Simulation summary

Mo3S7 (Cmcm) by r²SCAN+rVV10 => largest atomic moment 0.98 μB, magnetisation 0.00 T, size of the spin polarisation at Fermi level 0.00 %, lead of parallel spins over the best other order -32 meV per magnetic atom
trigonal CrIn2Te6 (P-3m1, no. 164) by r²SCAN+rVV10 => largest atomic moment 3.56 μB, magnetisation 0.16 T, size of the spin polarisation at Fermi level 9 %, lead of parallel spins over the best other order 16 meV per magnetic atom
tetragonal Cu2WV (I4/mmm, no. 139) by r2SCAN => density 11.57 g/cm³, energy above competing phases 199 meV/atom, cohesive energy 4.95 eV/atom, states at Fermi level 0.71 per eV per atom
orthorhombic Ga3Cr4V2N3 (Cmcm, no. 63) by PBEsol+DMFT at 600 K, paramagnetic => instantaneous local moment by DMFT 2.97 μB, lasting local moment by DMFT 2.43 μB, paramagnet's gap by DMFT 0.0 eV
orthorhombic NiMnY2 (Pmc21, no. 26) by r2SCAN => formation energy -0.2 eV per atom
Co2Rh (Pnma), (111) surface by PBEsol => work function 4.8 eV
monoclinic Ru2SiO7 (C2/c, no. 15) by r²SCAN+rVV10 => magnetic moment 0.0 μB per atom
monoclinic InMg2O4 (Cm, no. 8) by r2SCAN => energy above competing phases 96 meV/atom, states at Fermi level 0.12 per eV per atom
K3SmSb2 (Cmce), no spin by r²SCAN+rVV10 => density 3.42 g/cm³
rhombohedral Ta2HfSi2N6 (R-3m, no. 166) by r2SCAN => density 9.46 g/cm³, energy above competing phases 90 meV/atom, cohesive energy 6.83 eV/atom
monoclinic Ni4Sb5Te9 (C2/m, no. 12), spin polarisation off by r²SCAN+rVV10 => density 7.27 g/cm³, cohesive energy 3.24 eV/atom, states at Fermi level 0.504 per eV per atom
Co4CuC4 (P-3m1) by r2SCAN => formation energy 0.0 eV per atom
rhombohedral AlFe8 (R-3, no. 148) by r2SCAN => volume 12 Å³ per atom
MgSiO3 (P63/mmc) by DD-r²SCANH => excess of the least direct gap over the band gap by DD-r2SCANH 0.71 eV
Cr2O(PO4) (C2/c) by r²SCAN+U => gain of a spin spiral over the lowest collinear order 0.0 meV per magnetic atom, share of a twist's cost that competing couplings take away 15 %, angle from collinear of the spiral's nearest spins that turn 0.00 °, twist of the spin spiral 0 ° per nm
monoclinic Fe2FrCl7 (C2/m, no. 12) by r²SCAN+U => volume 28 Å³ per atom